First-principles data

1. CsK3Ag2Bi2 (space group Pm): PBE ΔE_mix vs. Cmcm K2AgBi and Cmcm Cs2AgBi 11.38 meV/atom